Simulation summary

crystal & system & functional & remark & C_Q(¹⁷O) [MHz] & η_Q \\
\hline
amorphous InGaZnO4 with a low mass density of 5.24 g cm⁻³ & O atom (of a hydroxyl; neighbours In at 2.12 Å (which has 4 O), In at 2.41 Å (6 O), In at 2.58 Å (5 O); H at 1.006 Å; 1.01 Å from the defect) at an O vacancy holding two H (charge +2; as one H on metal and a hydroxyl; the missing O was bonded to 2 Ga and 1 Zn; nearest metals Ga at 1.9 Å, Ga at 1.9 Å, Zn at 2.6 Å, In at 3.6 Å and Ga at 3.8 Å) & DFT-r2SCAN & such values missed their lab check; a learned potential made the glass & -3.79 & 0.67 \\